First-principles data

PbSnSe₂ in R3̄m by r²SCAN+rVV10 -> theoretical density 7.20 g/cm^3, ΔE vs. competing phases 26 meV atom⁻¹, cohesive energy (E_coh) 3.54 eV atom⁻¹
CdZnSb₄ in F222 by r²SCAN+rVV10 -> theoretical density 6.29 g/cm^3, ΔE vs. competing phases 45 meV atom⁻¹, cohesive energy (E_coh) 2.38 eV atom⁻¹
CaMgZn₂Si₂ in P6̄m2 by r2SCAN -> theoretical density 3.74 g/cm^3, ΔE vs. competing phases 91 meV atom⁻¹, cohesive energy (E_coh) 2.93 eV atom⁻¹, DOS(E_F) 0.21 per eV per atom
L10 CoNi in P4/mmm by r2SCAN -> theoretical density 9.19 g/cm^3, ΔE vs. competing phases 3 meV atom⁻¹, cohesive energy (E_coh) 4.70 eV atom⁻¹, DOS(E_F) 0.62 per eV per atom
HgCdSiTe₄ in I4̄ by r²SCAN+rVV10 -> theoretical density 6.29 g/cm^3, cohesive energy (E_coh) 2.65 eV atom⁻¹
GaGeTe₂ in R3m by r²SCAN+rVV10 -> theoretical density 5.67 g/cm^3, ΔE vs. competing phases 50 meV atom⁻¹, cohesive energy (E_coh) 3.23 eV atom⁻¹
Sc2ReAg2 in I4/mmm by r2SCAN -> theoretical density 9.02 g/cm^3, cohesive energy (E_coh) 4.45 eV atom⁻¹, DOS(E_F) 0.631 per eV per atom
KCu₂As in P4/nmm by r2SCAN -> theoretical density 4.27 g/cm^3, ΔE vs. competing phases 43 meV atom⁻¹
La2CuSi3 in P-6m2 by r2SCAN -> theoretical density 5.49 g/cm^3, ΔE vs. competing phases 97 meV atom⁻¹, cohesive energy (E_coh) 5.01 eV atom⁻¹, DOS(E_F) 0.47 per eV per atom
CoNiBe₂ in P4/mmm by r2SCAN -> theoretical density 6.59 g/cm^3, ΔE vs. competing phases -1 meV atom⁻¹, cohesive energy (E_coh) 4.59 eV atom⁻¹, DOS(E_F) 0.39 per eV per atom
ThZr(CN₂)N₂ in Pm by r2SCAN -> theoretical density 5.47 g/cm^3, ΔE vs. competing phases 31 meV atom⁻¹, cohesive energy (E_coh) 6.76 eV atom⁻¹
HfTaSb in I4/mmm by r2SCAN -> theoretical density 12.84 g/cm^3, ΔE vs. competing phases 10 meV atom⁻¹, cohesive energy (E_coh) 6.03 eV atom⁻¹, DOS(E_F) 0.40 per eV per atom
LiIrAuIn₄ in P4/mmm by PBE -> theoretical density 9.83 g/cm^3, ΔE vs. competing phases -12 meV atom⁻¹, cohesive energy (E_coh) 3.33 eV atom⁻¹, DOS(E_F) 0.38 per eV per atom
Rb₃Ta₂AsS₁₁ in Cc by r²SCAN+rVV10 -> theoretical density 3.96 g/cm^3, ΔE vs. competing phases -19 meV atom⁻¹, cohesive energy (E_coh) 4.30 eV atom⁻¹
Au₃Tl₂Sb₂ in P2/m by r2SCAN -> theoretical density 10.59 g/cm^3, cohesive energy (E_coh) 2.82 eV atom⁻¹, DOS(E_F) 0.277 per eV per atom
thiospinel CuTi₂S₄ in Fd3̄m by r2SCAN -> theoretical density 3.83 g/cm^3, ΔE vs. competing phases -35 meV atom⁻¹, cohesive energy (E_coh) 4.93 eV atom⁻¹, DOS(E_F) 0.48 per eV per atom
Mg₂Zn₃Se₅ in R3m by PBE -> theoretical density 4.27 g/cm^3, ΔE vs. competing phases 12 meV atom⁻¹, cohesive energy (E_coh) 2.86 eV atom⁻¹
CaPt₂Zn₂ in I4/mmm by PBEsol -> theoretical density 10.21 g/cm^3, DOS(E_F) 0.36 per eV per atom
CaLaAlO₄ in I4mm by r2SCAN -> theoretical density 5.30 g/cm^3, ΔE vs. competing phases 29 meV atom⁻¹, cohesive energy (E_coh) 6.47 eV atom⁻¹
NbWO₅(OH) in P1 by r²SCAN+rVV10 -> theoretical density 5.93 g/cm^3, ΔE vs. competing phases 22 meV atom⁻¹, cohesive energy (E_coh) 6.18 eV atom⁻¹
CsBi₃S₅ in Pnma by r²SCAN+rVV10 -> theoretical density 5.88 g/cm^3, ΔE vs. competing phases -11 meV atom⁻¹, cohesive energy (E_coh) 3.34 eV atom⁻¹
hexagonal FeInO3 in P63/mmc by r²SCAN+U -> theoretical density 6.14 g/cm^3, ΔE vs. competing phases 12 meV atom⁻¹
Ti₂WGe₂ in Pmc2₁ by r2SCAN -> theoretical density 9.09 g/cm^3, ΔE vs. competing phases 139 meV atom⁻¹, cohesive energy (E_coh) 5.41 eV atom⁻¹, DOS(E_F) 0.29 per eV per atom
Cs₂Mo₃P₃ in P6̄m2 by r²SCAN+rVV10 -> theoretical density 5.13 g/cm^3, ΔE vs. competing phases 80 meV atom⁻¹, cohesive energy (E_coh) 4.26 eV atom⁻¹, DOS(E_F) 0.58 per eV per atom